1. (10-10) Sc₃NiGa₃Ge₂ surface in P-62m, 22.9 Å thick film: r2SCAN specific surface energy 1.0 J/m2
2. (110) Si₂CGe surface in Fmm2, 13.0 Å thick film: HSE06 (remark: doubtful: it includes the strain energy of another functional's geometry) specific surface energy 1.2 J/m2
3. (10-11) Co₃Cu₂ surface in R-3m, 4.3 Å thick film: MACE-MPA-0 (machine-learned potential) specific surface energy 2.1 J/m2
4. (100) BaAu₂GaAl surface in I-4m2, 4.5 Å thick film: PET-OMAD-S (machine-learned potential) specific surface energy 0.8 J/m2
5. (10-10) Sc₄Au₃Ge surface in R-3m, 6.8 Å thick film: r2SCAN specific surface energy 1.3 J/m2
6. (001) CsTl₂NbTe₄ surface in I-42m, 9.0 Å thick film: LDA (remark: doubtful: it includes the strain energy of another functional's geometry) specific surface energy 0.2 J/m2
7. (010) InGa₂PSb₂ surface in Cm, 4.2 Å thick film: r2SCAN specific surface energy 0.4 J/m2
8. (101) LaPd₄Sn₂ surface in I4/mcm, 14.6 Å thick film: PET-OMat-S (machine-learned potential) specific surface energy 1.0 J/m2
9. (001) TiMoSi₄ surface in C2/m, 14.1 Å thick film: r2SCAN specific surface energy 1.3 J/m2
10. (11-20) SrMgZn surface in P-6m2, 9.6 Å thick film: MACE-MPA-0 (machine-learned potential) specific surface energy 0.6 J/m2
11. (001) AlP surface in P4₂/mnm, 15.6 Å thick film: PBEsol specific surface energy 0.9 J/m2
12. (101) Mg₈Bi surface in I4/mmm, 12.1 Å thick film: PET-OMat-S (machine-learned potential) specific surface energy 0.6 J/m2
13. Cr2Pd2C in R-3m, (10-11) surface, 9.6 Å film: PBEsol specific surface energy 2.2 J/m2
14. SmSF in P4/nmm, (100) surface, 7.7 Å film: SevenNet-0 (machine-learned potential) specific surface energy 0.8 J/m2
15. (101) RbSrCl₂Br surface in P4/mbm, 9.4 Å thick film: PBEsol specific surface energy 0.3 J/m2
16. (100) BiInSe₃ surface in Pnma, 9.8 Å thick film: r2SCAN+SOC (remark: doubtful: it includes the strain energy of another functional's geometry) specific surface energy 0.3 J/m2
17. AgZn2GaS4 in I-42m, (100) surface, 13.7 Å film: r2SCAN+D4 (remark: doubtful: it includes the strain energy of another functional's geometry) specific surface energy 0.9 J/m2
18. (001) CaGeO₃ surface in C2/c, 8.0 Å thick film: MS0 (remark: doubtful: it includes the strain energy of another functional's geometry) specific surface energy 1.0 J/m2
19. (10-10) Zr₃RhPd₂Al₃ surface in P-62m, 12.4 Å thick film: r2SCAN+rVV10 (remark: doubtful: it includes the strain energy of another functional's geometry) specific surface energy 2.2 J/m2
20. (110) K₂NiO₂ surface in I4/mmm, 8.3 Å thick film: r2SCAN+rVV10 specific surface energy 0.3 J/m2
21. Ag3Te in P63/mmc, (0001) surface, 4.7 Å film: PET-MAD-S 1.6 (machine-learned potential) specific surface energy 0.6 J/m2
22. ScTi2PtN in I4/mcm, (100) surface, 8.5 Å film: r2SCAN specific surface energy 2.1 J/m2
23. (110) rutile VO₂ surface in P4₂/mnm, 12.8 Å thick film: MACE-MPA-0 (machine-learned potential) specific surface energy 0.5 J/m2
24. ThCuAsO in P4/nmm, (100) surface, 7.9 Å film: HSE06 (remark: doubtful: it includes the strain energy of another functional's geometry) specific surface energy 1.4 J/m2